Computed values

formula; space group; system; functional; remark; result
bare SnO2(110) in the rutile structure; -; ordered monolayer of the carboxylic acid C12H24O2 (R-COOH → RCOO* + H*, R = undecyl, H* on a surface anion); optB88-vdW on rev-vdW-DF2 geometries; "not checked against measurements; sensitive to the slab's thickness; a small difference, which magnifies errors"; differential reaction energy per molecule from 2.33 to 3.11 molecules/nm² (negative = favorable) -3.0 eV
AsGa; -; As-site N paired with As-site Se, charge +1, atom: Ga with 1 N at 2.03 Å, 2 As at 2.48 Å and 1 Se at 2.65 Å, 2.0 Å from the defect; DFT-r2SCAN; -; "ground-state Bader charge of Ga 0.92 e; Δq_Bader(Ga) relative to the pristine bulk 0.25 e"
In2O3 in the amorphous state; -; "O atom (neighbours In at 2.04 Å (which has 4 O), In at 2.10 Å (5 O), In at 2.10 Å (6 O); 2.86 Å from the defect) at an O vacancy holding one H (charge +1; as H on metal; the missing O was bonded to 4 In; nearest metals In at 2.0 Å, In at 2.3 Å, In at 2.4 Å, In at 2.8 Å and In at 4.0 Å)"; HSE06 on r²SCAN geometries; "such values missed their lab check; a learned potential made the glass; the sign means little, as η is near 1"; "¹⁷O quadrupolar coupling constant C_Q -4.83 MHz; asymmetry parameter of the nuclear quadrupole interaction 0.96"
Ta2C; P-3m1; B trapped at a vacancy of C; PBEsol on rescaled r²SCAN geometries; not checked against measurements; "log10 of the vacancy concentration per host atom required to trap 50% of the B at 100 °C -35.8; log10 of the vacancy concentration per host atom required to trap 50% of the B at 400 °C -19.9; log10 of the vacancy concentration per host atom required to trap 50% of the B at 800 °C -12.5"
polar orthorhombic HfO2; Pca21; O-site N paired with Hf-site Ta, charge +2, at a 3-fold site of O, C1 symmetry, local vibrational mode: the only one; RPBE at r²SCAN's lattice; "its lab check passed, but had no case like this; may lie within the host's longitudinal optical band"; harmonic vibrational wavenumber 797 cm⁻¹
electrically neutral 180° domain boundary in a monolayer of TiOI2 in the NbOI2 structure type; -; started between two chains, two walls per 4 cells; DFT (LDA); "not checked against measurements; the gap closes, so it's sensitive to the k-mesh; the wall may be at a saddle, and functionals differ widely"; domain wall energy (negative if stripe domains are favored) 0.11 meV/Å
clean Au(111); -; band of the umbrella of CH3 bonded to Si (3 modes per cell) at the reacting site after the step SiMe3(NMe2) → SiMe3* + NMe2*, A_cell = 1.2 nm²; r²SCAN+rVV10; "such values missed their lab check in r2SCAN+rVV10; the real surface's full reconstruction is left out; the product may have lower forms"; "intensity-weighted band centre (harmonic) 1252 cm⁻¹; ω_harm (D in place of H) 982 cm⁻¹"
Ru(0001), with a quarter layer of O in hcp hollows (2×2); -; "band of the antisymmetric deformation of CH3 bonded to Al and Ru (the lower in wavenumber of 2 such; one mode per cell) at the reacting site after the step AlMe3 → AlMe2* + Me*, 1.0 nm² cell"; rev-vdW-DF2; "not checked against measurements; the product may have lower forms"; infrared intensity per cell for polarization perpendicular to the surface 0.0 km/mol
GaN with SiO2 films on its polar faces; -; "Si atom (bonded to 3 O at 1.63 to 1.64 Å and 1 Si at 2.37 Å; 1.4 Å from the defect's centre; 2.6 Å into the amorphous SiO2 from the interface at the Ga face (0001) of GaN) at an O vacancy (charge 0; 2.5 Å into the amorphous SiO2 from the interface at the Ga face (0001) of GaN) in a stack"; DFT-HSE06; one small model of the interface; net charge on Si from ground-state IAO population analysis 1.38 e
slab of Ge(110) whose top-layer atoms are each capped with one H; -; etch step (*Ge)(*GeH)2Ge• + Br2(g) → (*Ge)(*GeH)2GeBr + Br(g) (the dangling bond taking Br from Br2), 1.36 nm² slab model; rev-vdW-DF2//r²SCAN+rVV10; "not checked against measurements; without the halogen atom's spin-orbit coupling"; "binding energy of the reactant to the surface (negative if bound) -0.55 eV; reaction energy ΔEr (free reactants → free products) -0.87 eV; E(adsorbed products) − E(separated reactants) -1.79 eV"
diamond cubic Si; Fd-3m; Au on Si's site next to C on Si's site, in its lowest form at each charge; DFT-r2SCAN; -; "relaxation volume ΔV_rel of the 0 charge state -21.8 Å^3; minimum dE_f/dε over defect orientations for biaxial tensile strain in the (001) plane, charge state 0 140 meV/%; (dE_f/dε_∥)_max over orientations, (001) biaxial strain, tension positive, q = 0 222 meV/%; strain derivative of the defect formation energy for uniaxial stress along [110] (tensile strain positive), charge state 0, minimum over defect orientations 21 meV/%; rate of change of the formation energy with uniaxial-stress tensile strain along [110], q = 0, highest value over orientations 183 meV/%"
ZnInGaO4; R3m; K on In's site, ordered model, charge -2, no free-carrier scattering, 1e20 defects/cm³, averaged over directions; r²SCAN + T-matrix and Boltzmann transport; "this method missed its lab check on dopants that give free carriers; the defect's scattering is probably a little low; the real, disordered material conducts heat much less well; probably a little high, from the phonon mesh"; "relative reduction in κph (300 K) 13 %; defect contribution to the thermal resistivity at 300 K 6.4 m K/kW"
hydrogen interstitial (H_i) in amorphous In-Si oxide with In:Si = 14:1; -; number of atoms: 152, sample index: 1, Fermi level: CBM, reference: ½H2; DFT-HSE06; "a learned potential made the glass; the activation energy is too high, to judge by measurements on In-Ga-Zn oxides"; ΔEf(min) + ΔEm(long-range) for charge state +1 -0.16 eV
single titanium atom adsorbed on the Si-terminated (110) facet of TiSi2 in the C49 structure; -; top atoms rearranged into the most stable geometry found in the bulk-terminated surface cell; DFT-PBEsol; "the same calculation in r2SCAN missed its lab check on pure metals' adatoms; its lowest form is Si vacancy plus Ti on Si's site plus 2 × Si adatom; a lower path may exist; a lower form of the defect may exist; may not be converged with the cell's size; may include the magnetism of the slab's underside; uses lower magnetic states in which it wasn't relaxed; this form of the face wouldn't be stable in equilibrium"; "migration barrier parallel to [001] 1.12 eV; activation energy for diffusion along [001] (formation + migration), stoichiometric crystal at 300 °C 2.27 eV; Em along [001] (from the lowest metastable state on the path) 1.01 eV; E‡ for migration parallel to [001], relative to the unreconstructed defect configuration 0.73 eV; Em (⊥ [001]) 2.45 eV; activation energy for diffusion perpendicular to [001] (formation + migration), stoichiometric crystal at 300 °C 3.60 eV"
Cl_O defect in a-Ga-Zn-O (Ga/Zn = 5/1); -; relative to half a molecule each of Cl2 and O2, electron chemical potential at the CBM, O site originally bonded to Ga at 1.85, 1.85 and 1.89 Å; HISS; "a learned potential made the glass; not checked against measurements; one site in one model; a lower form of another sort isn't counted"; formation energy of the defect in the +1 charge state 4.41 eV
molybdenite (MoS2); P63/mmc; Mo-site Pb; DFT-HSE06; spin-orbit coupling matters here, and is left out; (−/2−) defect level below the bottom of the conduction band 0.38 eV